Computed values

Task: estimate the DFT-PBEsol result for Fe$_\text{V}$ in D022 Al$_3$V (I4/mmm, tetragonal) (with 20% iron).
Answer: lattice constant a 3.747 Å, lattice constant c 8.141 Å, mean distance from the doped site to its 12 nearest neighbours 2.714 Å and change in volume per atom -0.932 %

Task: estimate the DFT-r2SCAN result for N substituting for O (site 1 of 4) in LiScAs2O7 (C2) (1 in 21).
Answer: lattice constant a 6.811 Å, lattice constant b 8.569 Å, lattice constant c 4.875 Å, mean distance from the doped site to its 2 nearest neighbours 1.811 Å and change in volume per atom 0.588 %